rev-vdW-DF2 predicts that the band of the Si-O stretch of O bonded to Si and Zr (one mode per cell) at the reacting site after the step O-SiMe3* + ZrCp(NMe2)3 → O-Zr(C5H5)(NMe2)2* + SiMe3(NMe2) (earlier: SiMe3(NMe2) binds at O-H and loses NMe2 as HNMe2) on Q³ α-cristobalite SiO2(101) surface (4.9 SiOH nm⁻²) (cell area 1.6 nm²) (remark: the product may have lower forms) has a mean length of the stretching bonds of 1.610 Å.